Computed values

ωB97M-V/C-PCM//B3LYP-D4 gives the aqueous-phase oxidation, with HO$_{2}$⁻ as the oxidant, of the germanium–silicon bond in the Ge(OSiH$_{3}$)$_{3}$-SiH$_{3}$ cluster used to model SiGe under its native oxide (3 further explicit waters, etchant at 1 mol/L, multistep oxidation) (remark: this method missed its lab check; another path, with a much lower barrier, may be taken instead; ωB97M-V's barriers for Ge and SiGe are far above those from measured etch rates) a maximum Gibbs energy rise from the reactants or any minimum to a later transition state at 25 °C of 54.1 kJ/mol and a base-10 logarithm of the per-bond Eyring rate in s⁻¹ at 25 °C and an etchant concentration of 1 mol L⁻¹ of 3.3.